First-principles data

pristine NiAl(110), ordered monolayer of the thiol C8H18S (R-SH → RS* + ½ H2, R = octyl), coverage 4.33 molecules nm⁻², 1 per surface cell
functional: optB88-vdW on rev-vdW-DF2 geometries
remark: not checked against measurements; noisy by about 0.05 eV
surface work function prior to functionalisation: 4.91 eV

CoCl<sub>2</sub>* → CoCl* + Cl* on I-precovered, Si-terminated CoSi<sub>2</sub>(111) (6.3 I/nm²), periodic surface cell of 1.12 square nanometres
functional: harmonic transition-state theory on r²SCAN+rVV10//rev-vdW-DF2
remark: the same calculation in rev-vdW-DF2 missed its lab check on clean surfaces' barriers; the layer rearranges into a lower form than its reference; the layer has a lower arrangement that the search missed; the saddle has no imaginary mode on a rigid slab; counts from the reactant's rearranged layer; the top may be too high, as its layer is in a higher form than the reactant's
decadic logarithm of the forward rate coefficient in s⁻¹ at 200 °C: 2.4
decadic logarithm of the forward rate coefficient in s⁻¹ at 300 °C: 4.3
decadic logarithm of the forward rate coefficient in s⁻¹ at 400 °C: 5.6

In-Ga-O in the amorphous phase (In:Ga at. ratio 1:5), Ga atom (bonded to 4 O; 3.05 Å from the defect) at an O vacancy with one H 3.2 Å away (charge -1; as H on metal; the missing O was bonded to 3 Ga; the metals nearest to the vacant site are Ga at 1.6 Å, In at 1.8 Å, Ga at 2.1 Å, Ga at 3.1 Å and Ga at 3.4 Å)
functional: r2SCAN
remark: such values missed their lab check; a learned potential made the glass; metals trap two of the electrons, and in HSE06 such forms are almost never as stable as charge +1
⁷¹Ga NMR quadrupolar coupling parameter C_Q: -24.1 MHz
asymmetry parameter η of the electric field gradient tensor: 0.88

a-InGaZnO<sub>4</sub> surface at a coverage of 6.9 OH/nm², band of the C-C stretch of CH3 bonded to C (mixed with the skeletal bend at SiH2 bonded to N and O; bend of OH bonded to Ga and In; the 3rd highest in wavenumber of 3 such; one mode per cell) at the reacting site before the step O-H* + O-SiH2(NHtBu)* → (O)2SiH2* + tBuNH2 (earlier: SiH2(NHtBu)2 binds at O-H and loses NHtBu as tBuNH2), slab model with a cell area of 1.2 nm²
functional: rev-vdW-DF2
remark: one small patch, and a learned potential made the glass
⟨d⟩ of the stretching bonds: 1.535 Å

Al(acac)(CH<sub>3</sub>)<sub>2</sub>* = Al(CH<sub>3</sub>)<sub>2</sub>* + acac* over Mo(111), acac: acetylacetonate
functional: harmonic transition-state theory on r²SCAN+rVV10//rev-vdW-DF2
remark: the same calculation in rev-vdW-DF2 missed its lab check on barriers
decadic logarithm of the forward rate coefficient in s⁻¹ at 200 °C: 6.0
decadic logarithm of the forward rate coefficient in s⁻¹ at 300 °C: 7.2
decadic logarithm of the forward rate coefficient in s⁻¹ at 400 °C: 8.1
log10 of the reverse rate coefficient in s⁻¹ per surface site at 300 °C, for unit coverages of the reacting species: 6.5

second transition state in the aqueous cleavage of the Si-O bond of Si(OH)2F-OH by two HF, 3 further explicit waters, etchant at 1 mol/L, its parts already together, associative path; at this point: Si-O breaks
functional: B3LYP-D4/C-PCM
internuclear distance of the scissile Si–O bond to the leaving group: 2.208 Å
magnitude of the unstable-mode frequency: 136 1/cm

Ge(001)-(2×1) with no spectator adsorbates around the reaction site, reaction CH3* + H* → CH4(g) (recombinative desorption) at the two atoms of one dimer (Ge-CH3 and Sn-H), 2.56 nm² simulation cell
functional: r²SCAN+rVV10
remark: the surface rearranged as it relaxed
ZPE correction to the barrier: -0.05 eV
change in the reaction energy on including ZPE, with the products fully separated: 0.04 eV

rhombohedral Bi2Te3 (R-3m), Gd on Bi's site
functional: HSE06
nearest-neighbor Gd-Te distance (charge state 0): 3.12 Å
off-centre displacement of the Gd atom at charge 0: 0.15 Å

otherwise hydrogen-terminated Si(111) surface, band of the symmetric Ge-H stretch of GeH3 bonded to Si (2 modes per cell) at the reacting site after the step Ge2H6(g) → GeH3* + GeH3* (at two neighbouring top atoms (bare Si and bare Si)), slab model with a cell area of 1.2 nm²
functional: PBEsol
remark: not checked against measurements; the product may have lower forms
IR intensity per cell with the field normal to the surface: 45 km/mol

amorphous In-Ga-Zn-O (In:Ga:Zn = 2:1:2), O atom (neighbours Ga at 1.83 Å (which has 3 O), Zn at 1.96 Å (4 O), In at 2.12 Å (5 O); 3.17 Å from the defect) at an O vacancy holding one H (charge 0; as H on metal; the missing O was bonded to 2 Ga and 1 Zn; nearest metals Ga at 1.7 Å, Zn at 1.9 Å, Ga at 2.3 Å, Zn at 3.0 Å and In at 3.4 Å)
functional: r2SCAN
remark: a learned potential made the glass; it may ionize in a larger cell; this form is never the stable one in HSE06
spin-up minus spin-down s-electron count in the atomic PAW sphere: 0.007 electrons
p-orbital spin population in the atom's PAW sphere: 0.041 electrons

O/Ag(111) with 3.5 O atoms nm⁻² adsorbed on the originally clean surface, removal of one surface atom as Ag(g), in-plane supercell area: 0.86 nm2
functional: RPBE//r²SCAN+rVV10
remark: not checked against measurements; an upper bound
lowest-energy removal cost among the sites examined, any ligands taken off the surface: 2.34 eV

Ru2Al3 (I4/mmm), free-standing 0.87 nm thick (110) film, 4 atomic layers, 300 K, current along [1-1-1]
functional: RPBE on rescaled r²SCAN geometries
remark: not checked against measurements
width-normalized ballistic conductance at ΔE<sub>F</sub> = -0.2 eV: 5.26 G₀/nm
width-normalized ballistic conductance at ΔE<sub>F</sub> = -0.1 eV: 4.86 G₀/nm
width-normalized ballistic conductance at ΔE<sub>F</sub> = +0.1 eV: 4.77 G₀/nm
width-normalized ballistic conductance at ΔE<sub>F</sub> = +0.2 eV: 4.26 G₀/nm

aqueous conversion of [Sb(C3H2O4)(OH)4]⁻ (octahedral, singlet, ligand bound by 2 carboxyl O) to [Sb(C3H3O4)(OH)5]⁻ (octahedral, singlet, ligand bound by 1 carboxyl O, protonated at carboxyl O), balanced by liquid water; ligand, in any protonation state: malonate
functional: LC-ωPBE-D3(BJ)/SMD//B3LYP-D4 with no outer waters
remark: not checked against measurements
standard Gibbs free energy change at 25 °C: 20.2 kJ mol⁻¹

splitting of SiH<sub>3</sub>N(CH<sub>3</sub>)<sub>2</sub>* into N(CH<sub>3</sub>)<sub>2</sub>* and SiH<sub>3</sub>* on the silicon-terminated (10-12) face of TaSi<sub>2</sub> already carrying 7.9 adsorbed chlorine atoms per square nanometer, periodic surface cell of 1.53 square nanometres
functional: harmonic transition-state theory on optB88-vdW//rev-vdW-DF2
remark: the same calculation in rev-vdW-DF2 missed its lab check on clean surfaces' barriers; the surface itself rearranges; the layer rearranges into a higher form than its reference, and a lower one may exist; an adsorbed state may be short-lived; it may split as it lands; the layer has a lower arrangement that the search missed; may include a further rebuilding of the surface; may be too fast, as any rise to the separated fragments isn't counted
decadic logarithm of the forward rate coefficient in s⁻¹ at 200 °C: 7.1
decadic logarithm of the forward rate coefficient in s⁻¹ at 300 °C: 8.2
decadic logarithm of the forward rate coefficient in s⁻¹ at 400 °C: 9.0

vacuum-separated ZrO<sub>2</sub> (011) slab containing 8 cation planes and constructed from the non-centrosymmetric orthorhombic structure (space group Pca2_1), uncapped clean surfaces, c-axis polar
functional: LDA on r²SCAN+rVV10 geometries
remark: not checked against measurements
energy of the parent bulk crystal relative to the bulk monoclinic (P21/c) phase: 40.1 meV per cation

NbAs (niobium monoarsenide) (I4<sub>1</sub>md), free-standing 0.69 nm thick (100) film, 4 atomic planes, ordered array of 2.4 Cl adatoms per nm² on the upper surface
functional: RPBE on rescaled r²SCAN geometries
remark: this method missed its lab check on elements' work functions
work function Φ averaged over both faces: 4.35 eV

gas-phase reaction between WO<sub>2</sub>Cl<sub>2</sub> and HCOOH yielding the addition product WO(HCOO)(OH)Cl<sub>2</sub>
functional: ωB97M-V//ωB97X-D3(BJ)
remark: not checked against measurements; part of the path wasn't followed, so the barrier may be higher
enthalpy of the singlet transition state for step 1 of 2 relative to the separated reactants at 298 K: -34.7 kJ mol⁻¹

clean AlN(10-10) surface, Cl atom (in Cl4Ta; bonded to Ta, and to Al of the surface; one of 3 alike) of reacted TaCl5 (split into Cl4Ta (on Al and N) and Cl (on Al)), adsorbed at a surface density of 1.08 × 10¹⁴ per cm²
functional: r²SCAN ΔSCF on r²SCAN+rVV10 geometries
remark: its lab check passed, but had no case like this; other products may be lower
E<sub>B</sub>(Cl 2p3/2) (adsorbate-free surface E<sub>vac</sub> = 0, calibrated to one experimental line): 204.58 eV

gas-phase dissociative ionization e⁻ + Hf(NMe2)3(O2CH) → Hf(NMe2)2(O2CH) + NMe2⁺ (rearranged) + 2 e⁻
functional: r²SCAN-D4//ωB97X-D3(BJ)
remark: not checked against measurements
0 K thermochemical threshold energy: 9.96 eV

wurtzite gallium(III) nitride (P6<sub>3</sub>mc), complex of manganese substituting for gallium and beryllium substituting for gallium, charge -1, spin 2, about Cs symmetry, nucleus: Ga with 4 N at 1.93 to 1.95 Å, 3.19 Å from the atom with the most spin, mean of 2 alike
functional: r²SCAN on HSE06 geometries
⁶⁹Ga quadrupole coupling constant: -5.68 MHz
Voronoi atomic spin population ρ: 0.011 electrons

O_i defect in amorphous In-Ga-Zn oxide, cation ratio In:Ga:Zn = 2:1:3, at a site where it rests at charge 0 as a peroxide ion, with O bonded to Zn at 1.98 Å, Zn at 2.06 Å, Zn at 2.07 Å, and O bonded to Zn at 1.92 Å, In at 2.20 Å
functional: HISS
remark: a learned potential made the glass; not checked against measurements, and a related check on crystals missed; a single hole may be bound too weakly; one site in one model
effective U of the defect: -0.93 eV

O vacancy with added H and OH near the interface of SiO2 on Si0.75Ge0.25(001) strained to Si, depth in Si<sub>0.75</sub>Ge<sub>0.25</sub> = 0.3 Å, relative to interface 1
functional: HSE06
remark: one site in one model; shallow levels aren't counted; a lower structure may be missing
q (E<sub>VBM</sub> ≤ E<sub>F</sub> ≤ E<sub>CBM</sub>, Si<sub>0.75</sub>Ge<sub>0.25</sub>): 0.00 e

hydroxylated α-Al<sub>2</sub>O<sub>3</sub>(0001) surface with 15.3 bridging OH groups per nm², band of the bend of OH bonded to two Al (the 2nd highest in wavenumber of 3 such; 2 modes per cell) at the reacting site before the step O-H* + SiPh(OMe)3 → O-SiPh(OMe)2* + MeOH, slab model with a cell area of 1.4 nm²
functional: PBEsol
remark: such values missed their lab check in r2SCAN+rVV10; less sure, as it couples to atoms that were held
intensity-weighted mean harmonic frequency: 779 1/cm

amorphous Ga-Zn oxide (Ga:Zn = 1:5), mean spectrum of 8 random O atoms, defect-free, quenched sample 1, 1 eV broadening, energy scale calibrated to ZnO's measured peak
functional: LAK with a full core hole on r²SCAN geometries
remark: such values missed their lab check; a learned potential made the glass
O K-edge onset energy (σ = 0.25 Mb): 532.34 eV
O K-edge XAS centroid (528–548 eV): 538.57 eV
energy of the sole O K-edge XANES peak: 535.5 eV

reaction ScCl3* + SiCl3* → ScCl2* + SiCl4* on Sc/Si-terminated ScSi(010) (axes c < a < b)
functional: optB88-vdW//rev-vdW-DF2
remark: the same calculation in rev-vdW-DF2 missed its lab check; only an estimate, as no saddle converged; a reactant or product has no intact minimum; further bonds break past the saddle
activation energy relative to the separately adsorbed reactants: 4.09 eV

gaseous HfCpMe, name: (cyclopentadienyl)(methyl)hafnium
functional: G0W0@ωB97X-D3(BJ)//ωB97X-D3(BJ)
remark: not checked against measurements; spin-contaminated
negative of the energy of occupied level 7 relative to vacuum, counted from the highest, degenerate levels grouped: 17.8 eV
negative of the energy of occupied level 8 relative to vacuum, counted from the highest, degenerate levels grouped: 18.2 eV
negative of the energy of occupied level 9 relative to vacuum, counted from the highest, degenerate levels grouped: 20.8 eV
negative of the energy of occupied level 10 relative to vacuum, counted from the highest, degenerate levels grouped: 22.7 eV
negative of the energy of occupied level 11 relative to vacuum, counted from the highest, degenerate levels grouped: 27.1 eV

Si diffusion along the Σ5 (210)[001] symmetric tilt grain boundary in bcc W
functional: PBEsol
remark: the same calculation in r2SCAN missed its lab check
activation energy for migration of the Si interstitial or interstitialcy along [1-20]: 2.29 eV

wurtzite ZnO (P63mc), Tc on Zn's site, charge +2, spin 1/2, about Cs symmetry, nucleus: Tc with 5 O at 1.84 to 2.15 Å, part of the defect and with the most spin
functional: r²SCAN on HSE06 geometries
remark: not checked against measurements; the ground state is unsure; the sign means little, as η is near 1
e²qQ/h of ⁹⁹Tc: 64.3 MHz

Ni<sub>2</sub>Al<sub>3</sub> (P-3m1), rhodium diffusing by the vacancy mechanism, replacing aluminum, with an aluminum-site vacancy as its partner
functional: RPBE on r²SCAN geometries
remark: the same calculation in r2SCAN missed its lab check
activation energy of diffusion at a fixed vacancy concentration: 0.93 eV

C-substituted 2H-MoS<sub>2</sub> (P63/mmc, 2.08% of S replaced, N_C = 7.7×10²⁰ cm⁻³), bulk layered material, ordered neutral dopants, lattice constants fixed at pristine r2SCAN+rVV10 values, SOC neglected
functional: HSE06 on r²SCAN+rVV10 geometries
remark: not checked against measurements
root-mean-square matrix element for hole scattering by dopants, multiplied by the cell volume, at wavevector transfer 0.66 Å⁻¹ and 0.62 eV from the band edge: 120 eV Å³

NH<sub>4</sub>⁺-assisted cleavage by F⁻ of the Ge–Si bond in a GeH(SiH<sub>3</sub>)<sub>2</sub>-SiH<sub>3</sub> cluster representing SiGe in water, direct mechanism with no adduct intermediate, 3 additional explicit waters, preformed etchant complex at 1 mol/L
functional: ωB97M-V/SMD//B3LYP-D4
remark: this method missed its lab check; ωB97M-V's barriers for Ge and SiGe are far above those from measured etch rates
ΔG‡ at 25 °C (maximum rise in G from the reactants or any prior minimum): 174.7 kJ mol⁻¹
log₁₀(k<sub>TST</sub>/s⁻¹) per bond (25 °C, [preassociated etchant] = 1 M): -17.8

Ga-Zn-O in the amorphous phase (Ga:Zn at. ratio 2:1), Ga atom (bonded to 5 O at 1.88 to 2.01 Å), quenched structure 4, no defects
functional: r2SCAN
remark: such values missed their lab check; a learned potential made the glass
⁷¹Ga NMR quadrupolar coupling parameter C_Q: 15.0 MHz
asymmetry parameter η of the electric field gradient tensor: 0.76